{"formula": "wurtzite GaN", "sg": "P63mc", "case": "Pb on Ga's site, charge 0, spin 1/2, about C3v symmetry, nucleus: N with 3 Ga at 1.92 Å and 1 Pb at 2.25 Å, with the most spin", "xc": "HSE06", "¹⁴N HFC principal value Aii (lowest in magnitude) [MHz]": 48.4, "nitrogen-14 hyperfine interaction tensor eigenvalue with the middle absolute value [MHz]": 48.4, "largest-magnitude principal component of the nitrogen-14 hyperfine interaction [MHz]": 78.4, "core contribution to A_iso(¹⁴N) [MHz]": -9.38}
{"formula": "wurtzite AlN", "sg": "P6_3mc", "case": "Ca–vacancy defect pair (Ca_Al–V_N), charge -1, spin 1/2, about C1 symmetry, nucleus: N with 4 Al at 1.91 to 1.92 Å and 1 Ca at 2.95 Å, 1.92 Å from the atom with the most spin", "xc": "HSE06", "¹⁴N HFC principal value Aii (lowest in magnitude) [MHz]": 22.2, "nitrogen-14 hyperfine interaction tensor eigenvalue with the middle absolute value [MHz]": 22.6, "largest-magnitude principal component of the nitrogen-14 hyperfine interaction [MHz]": 28.6, "core contribution to A_iso(¹⁴N) [MHz]": -1.51}
{"formula": "h-BN", "sg": "P6_3/mmc", "case": "Mg–vacancy defect pair (Mg_B–V_N), at the measured lattice, charge -1, spin 1/2, about Cs symmetry, nucleus: N with 3 B at 1.44 to 1.45 Å, 3.48 Å from the atom with the most spin, mean of 2 alike", "xc": "HSE06", "¹⁴N HFC principal value Aii (lowest in magnitude) [MHz]": 2.11, "nitrogen-14 hyperfine interaction tensor eigenvalue with the middle absolute value [MHz]": 2.15, "largest-magnitude principal component of the nitrogen-14 hyperfine interaction [MHz]": 3.89, "core contribution to A_iso(¹⁴N) [MHz]": -0.45}
{"formula": "orthorhombic Si2N2O", "sg": "Cmc2_1", "case": "C–N defect pair (C_N–N_O), charge -1, spin 1/2, about C1 symmetry, nucleus: N with 3 Si at 1.72 to 1.73 Å, 2.87 Å from the atom with the most spin", "xc": "HSE06", "¹⁴N HFC principal value Aii (lowest in magnitude) [MHz]": 4.62, "nitrogen-14 hyperfine interaction tensor eigenvalue with the middle absolute value [MHz]": 4.66, "largest-magnitude principal component of the nitrogen-14 hyperfine interaction [MHz]": 8.02, "core contribution to A_iso(¹⁴N) [MHz]": -0.90}